## the reaction RuO(dmpd)* → Ru(dmpd)* + O* on Ru(0001), dmpd: 2,4-dimethylpentadienyl
r2SCAN+rVV10//rev-vdW-DF2 results
remark: the same calculation in rev-vdW-DF2 missed its lab check; the barrier may be far too high, as the path may not begin at the reactant's lowest pose
activation barrier from the adsorbed reactant: 0.43 eV